Computed values

We ran r2SCAN on Mg4MnN4 (space group P-1) and found that its second-order elastic constant C11 is 243 GPa, its second-order elastic constant C12 is 69.4 GPa, its second-order elastic constant C13 is 82.3 GPa, its second-order elastic constant C22 is 223 GPa, its second-order elastic constant C23 is 103 GPa and its second-order elastic constant C33 is 233 GPa. We ran r2SCAN shifted to the HSE06 gap + spin-orbit coupling on rhombohedral Sr₃Bi₂Te₂S₄ (space group R3̄m) and found that its n(E ⊥ c) at 589 nm is 3.55 and its n_c(589 nm) is 3.56.